We ran r²SCAN+rVV10 on BaPd2InSb in P4/nmm and found that its imaginary dielectric function ε_2 (interband only) at 3 eV is 7.7 and its imaginary dielectric function ε_2 (interband only) at 5 eV is 5.7.
We ran r2SCAN on Ca2NiCuN in P4/mmm and found that its imaginary dielectric function ε_2 (interband only) at 3 eV is 7.4 and its imaginary dielectric function ε_2 (interband only) at 5 eV is 3.4.
We ran r²SCAN+rVV10 on BeBrCl in Ima2 and found that its cell volume per atom is 24.3 Å^3/atom.
When Cs4PbU3S12 in Im-3m is calculated with r²SCAN+rVV10, the calculated E_gap with SO coupling is 0.36 eV.
When C15H9F5N2O3 in P-1 is calculated with r²SCAN+rVV10, the per-atom electron population of the occupied N(2p) states is 2.7, the VBM-referenced center of mass of the occupied N 2p partial DOS is -6.23 eV, the per-atom electron population of the occupied F(2p) states is 5.2 and the VBM-referenced center of mass of the occupied F 2p partial DOS is -6.11 eV.
We ran r2SCAN on MoSi in P2_13 and found that its cell volume per atom is 14.3 Å^3/atom.
We ran HSE06 on MnPO3F·2H2O in P-1 and found that its maximum magnitude of the atomic-sphere moment μ(Mn) is 4.29 μ_B.
We ran HSE06 on Tl2ErYSe4 in P2/m (remark: 4f levels left out) and found that its calculated direct band gap is 1.85 eV, its calculated E_gap with SO coupling is 1.53 eV and its calculated minimum direct band gap with spin-orbit coupling is 1.80 eV.